transition-state theory on rev-vdW-DF2//r2SCAN+rVV10 predicts that the reaction Mo(C6H6)(C6H6·H)* + H2 → MoH(C6H6)(C6H6·H)* + H* (with that H on an atom that held the fragment, and then MoC12H14 leaves to the gas) on amorphous SiO2 with 4.1 OH per nm², carrying the product of O-H* + Mo(C6H6)2 → O-Mo(C6H6)(C6H6·H)* (supercell area 1.45 nm², p_gas = 10 Pa) (remark: not checked against measurements; one patch of a glass that a learned potential made; the precursor's own reaction is doubtful; the slab has a lower form; with estimated vibrations) has an Arrhenius activation energy for desorption of the gaseous product at 250 °C of 1.19 eV and a log10 of the desorption rate constant of the gaseous product in s⁻¹ at 250 °C of 7.8.
DD-PBE0 gives O_i in amorphous InGaZnO₄ generated with a cooling rate of 270 K/ps (at a site where it rests at charge 0 as a peroxide ion, with O bonded to Ga at 1.95 Å, Zn at 2.02 Å, and O bonded to Zn at 1.95 Å, In at 2.15 Å, Fermi level at the conduction band minimum, against ½O2) (remark: a learned potential made the glass; not checked against measurements, and a related check on crystals missed; a single hole may be bound too weakly; one site in one model) an E_form, charge state -1 of -0.39 eV.